First-principles data

The reaction H* + H* → H2(g) (recombinative desorption) with one atom from each of two neighbouring top atoms that aren't dimerised (GeH-H and GeH-H) on Si(001)-2x1:H (2.36 nm² cell) was studied in r2SCAN+rVV10, where its d(H–H) at the TS (bond formed) equals 0.77 Å, its transition-state interatomic distance of the Ge–H bond broken in the reaction, smaller of two values equals 2.50 Å, its R(Ge-H) in the transition-state geometry, longer of the two bonds broken equals 2.55 Å and its lower bound on the magnitude of the imaginary frequency at the transition state equals 424 1/cm.

The reaction O-H* + Si2H6 → O-SiH2(SiH3)* + H2 on non-crystalline Al2O3 with 7.2 surface OH groups per square nanometer (1.11 nm² cell) was studied in r2SCAN+rVV10 (remark: one patch of a glass that a learned potential made; the slab has a lower form), where its H-H separation at the saddle point (bond formed in the reaction) equals 0.96 Å, its Si–O separation at the saddle point for the bond that forms equals 1.76 Å, its dTS(O–H) of the bond cleaved in the reaction equals 1.26 Å, its dTS(Si–H) of the bond cleaved in the reaction equals 1.88 Å and its lower bound on ν_imag of the transition state equals 570 1/cm.

Within r2SCAN+rVV10, the reaction H* + H* → H2(g) (recombinative desorption) at neighbouring atoms of two dimers in one row (Si-H and Si-H) on H-covered Si(001)-2×1 doped with a single Ga atom at the first atom's dimer-partner site (no H on Ga, 2.36 nm² cell) is found to have a d(H–H) at the TS (bond formed) of 0.80 Å, a transition-state interatomic distance of the Si–H bond broken in the reaction, smaller of two values of 2.30 Å, a R(Si-H) in the transition-state geometry, longer of the two bonds broken of 2.34 Å and a lower bound on the magnitude of the imaginary frequency at the transition state of 244 1/cm.

The reaction H* + H* → H2(g) (recombinative desorption) at neighbouring atoms of two dimers in one row (Si-H and Si-H) on otherwise bare Si(001)-2×1 with one C atom paired with the first atom in its dimer (2.36 nm² cell) was studied in r2SCAN+rVV10, where its d(H–H) at the TS (bond formed) equals 0.94 Å, its transition-state interatomic distance of the Si–H bond broken in the reaction, smaller of two values equals 1.89 Å, its R(Si-H) in the transition-state geometry, longer of the two bonds broken equals 1.95 Å and its lower bound on the magnitude of the imaginary frequency at the transition state equals 539 1/cm.

The reaction GeH2* → Ge* + H2(g) (elimination from an adsorbed fragment; the group's H leaves with one of its own H atoms) bridging the two atoms of one dimer (Ge and Ge) on (001)-(2×1) surface of Si with a Ge surface layer one atom thick, clean away from the reaction site (2.36 nm² cell) was studied in r2SCAN+rVV10 (remark: the surface rearranged as it relaxed), where its d(H–H) at the TS (bond formed) equals 1.05 Å, its transition-state interatomic distance of the Ge–H bond broken in the reaction, smaller of two values equals 1.71 Å, its R(Ge-H) in the transition-state geometry, longer of the two bonds broken equals 1.80 Å and its lower bound on the magnitude of the imaginary frequency at the transition state equals 860 1/cm.

Within r2SCAN+rVV10, the reaction O-H* + MoCp2H2 → O-MoH(C5H5)2* + H2 (MoCp2H2 = bis(cyclopentadienyl)dihydridomolybdenum) on β-Si3N4(0001) with 6.0 OH and 6.0 NH per nm² (1.50 nm² cell) (remark: the slab has a lower form) is found to have a H-H separation at the saddle point (bond formed in the reaction) of 0.78 Å, a Mo–O separation at the saddle point for the bond that forms of 2.83 Å, a dTS(O–H) of the bond cleaved in the reaction of 1.84 Å, a dTS(Mo–H) of the bond cleaved in the reaction of 2.29 Å, a lower bound on ν_imag of the transition state of 459 1/cm and a ZPE correction to ETS (reference: separated reactants) of -0.08 eV.

Within r2SCAN+rVV10, the reaction H2 → H* + H* (dissociative adsorption) on W(110) clean surface (1.13 nm² cell) is found to have a transition-state interatomic distance of the H–H bond broken in the reaction of 1.15 Å and a lower bound on the magnitude of the imaginary frequency at the transition state of 955 1/cm.

Within r2SCAN+rVV10, the reaction H* + H* → H2(g) (recombinative desorption) at the two atoms of one dimer (Si-H and Si-H) on otherwise clean Si(001)-2×1, with one P atom just under the site (2.36 nm² cell) is found to have a d(H–H) at the TS (bond formed) of 0.97 Å, a transition-state interatomic distance of the Si–H bond broken in the reaction, smaller of two values of 1.68 Å, a R(Si-H) in the transition-state geometry, longer of the two bonds broken of 2.08 Å and a lower bound on the magnitude of the imaginary frequency at the transition state of 891 1/cm.

The reaction H* + H* → H2(g) (recombinative desorption) at two top atoms that surface each other across a trough (Ga-H and As-H) on otherwise clean GaAs(110) surface (1.35 nm² cell) was studied in r2SCAN+rVV10, where its d(H–H) at the TS (bond formed) equals 1.23 Å, its d(Ga–H) at the TS (bond cleaved) equals 1.74 Å, its d(As–H) at the TS (bond cleaved) equals 1.72 Å and its lower bound on the magnitude of the imaginary frequency at the transition state equals 1105 1/cm.

Within r2SCAN+rVV10, the reaction O-H* + SiH4 → O-SiH3* + H2 on non-crystalline SiO2 with 4.1 surface OH groups per square nanometer (1.45 nm² cell) (remark: one patch of a glass that a learned potential made; the slab has a lower form) is found to have a H-H separation at the saddle point (bond formed in the reaction) of 1.03 Å, a Si–O separation at the saddle point for the bond that forms of 1.83 Å, a dTS(O–H) of the bond cleaved in the reaction of 1.19 Å, a dTS(Si–H) of the bond cleaved in the reaction of 1.71 Å, a lower bound on ν_imag of the transition state of 1023 1/cm and a ZPE correction to ETS (reference: separated reactants) of -0.08 eV.

Within r2SCAN+rVV10, the reaction H* + H* → H2(g) (recombinative desorption) at an adatom and the nearest rest atom (N-H and Ga-H) on GaN(0001) 2×2 (N adatoms, H-covered) (1.05 nm² cell) is found to have a d(H–H) at the TS (bond formed) of 0.89 Å, a d(N–H) at the TS (bond cleaved) of 1.63 Å, a d(Ga–H) at the TS (bond cleaved) of 2.21 Å and a lower bound on the magnitude of the imaginary frequency at the transition state of 577 1/cm.

Within r2SCAN+rVV10, the reaction H* + H* → H2(g) (recombinative desorption) at neighbouring atoms of two dimers in one row (Ge-H and Ge-H) on otherwise clean Ge(001)-2×1, with one P atom as the first atom's partner in its dimer (2.56 nm² cell) is found to have a d(H–H) at the TS (bond formed) of 0.94 Å, a transition-state interatomic distance of the Ge–H bond broken in the reaction, smaller of two values of 1.93 Å, a R(Ge-H) in the transition-state geometry, longer of the two bonds broken of 1.93 Å and a lower bound on the magnitude of the imaginary frequency at the transition state of 234 1/cm.